First-principles data

compound; space group; method; result
C11H14N2O4; P21; r2SCAN+rVV10; "hole effective mass at 18 degrees from the crystallographic c direction 5.0 m_e; hole eff. mass (18° from bc-plane normal) 6.4 m_e; m_h* along b 30 m_e"
Ca2PtAu3Sn4; P-4m2; DFT (r2SCAN); "L* (CIELAB colour) 76; a* 3; b* coordinate in CIELAB colour space 4; chroma (C*_ab) 5"
Hf2MoSn; P4/mmm; DFT (r2SCAN); B_0 144 GPa
antiperovskite La3InO; -; r2SCAN+rVV10; "wavelength at the reflectance minimum 530 nm; R at the reflectance dip 54 %"
PbAl(OH)2F3; P-1; r2SCAN+rVV10; "⟨q_Bader⟩(Pb) 1.56 e; ⟨q_Bader⟩(Al) 2.61 e; ⟨q_Bader⟩(O) -1.43 e; ⟨q_Bader⟩(H) 0.64 e; ⟨q_Bader⟩(F) -0.87 e"
BaCaV2O7; Pnma; DFT (r2SCAN); "elastic stiffness constant C44 22.0 GPa; elastic stiffness constant C55 25.0 GPa; elastic stiffness constant C66 20.3 GPa"
Au6InO8Cl; Fm-3m; DFT (r2SCAN); "real dielectric function ε_1(633 nm) 3.8; dielectric loss factor ε″ at 633 nm wavelength 1.9"
ZnGaAlO4; Imma; DFT (r2SCAN); "⟨q_Bader⟩(Zn) 1.33 e; ⟨q_Bader⟩(Ga) 1.99 e; ⟨q_Bader⟩(Al) 2.58 e; ⟨q_Bader⟩(O) -1.48 e"